r2SCAN+rVV10 predicts that the etch step (*Si)2(*SiH)SiH + I(g) → (*Si)2(*SiH)Si• + HI(g) (I• taking H) on silicon (100) surface in the 2×1 reconstruction with one hydrogen atom at each end of every dimer (simulation cell of 1.18 nm²) (remark: the saddle covers only part of the step) has a transition-state shift in the cell's outward dipole moment, referenced to the surface before the step of -0.25 e Å, a TS Hirshfeld charge (reacting Si atom) of 0.07 e, a TS Hirshfeld charge (reacting H atom) of -0.06 e and a TS Hirshfeld charge (reacting I atom) of -0.02 e.
r2SCAN+rVV10 predicts that the etch step (*O)2SiF2 + NH3(g) → (*O)SiF2(NH2) + *OH (NH3 breaking the Si-O back bond) on SiO2(0001) (α-quartz, 9.7 geminal SiOH/nm²) (simulation cell of 1.44 nm²) has a change in outward dipole moment per cell from the initial surface to the adsorbed products of 0.13 e Å.